First-principles data

With PBEsol, we obtain for W4GaAlC2 (P-6m2) (on the lattice of Cr4GaAlC2) an average distance from each atom to its closest neighbor of 2.153 Å and a mean W-site bond distance (CN = 3) of 2.033 Å.
With PBE+D3(BJ), we obtain for AuI (P42/ncm) (+4.5% biaxial strain in the (001) plane, other dimensions held) an average distance from each atom to its closest neighbor of 2.623 Å, a smallest first-neighbour distance of gold of 2.623 Å and a longest Au–neighbour distance in the first coordination sphere of 2.623 Å.
Calculations on ordered Mg₀.₅Zn₀.₅Al₂O₄ (F4̄3m) (under biaxial strain of +3.6% in the (001) plane, other dimensions fixed) with PBEsol yield an average distance from each atom to its closest neighbor of 1.950 Å, a smallest first-neighbour distance of zinc of 2.009 Å and a longest Zn–neighbour distance in the first coordination sphere of 2.009 Å.
Calculations on ordered In₀.₅Ga₀.₅Se₀.₇₅Te₀.₂₅ (P3m1) (shear strain of +1.12% between the [112̄0] and [11̄00] directions) with PBE+D3(BJ) yield an average distance from each atom to its closest neighbor of 2.602 Å, a smallest first-neighbour distance of selenium of 2.534 Å and a longest Se–neighbour distance in the first coordination sphere of 2.650 Å.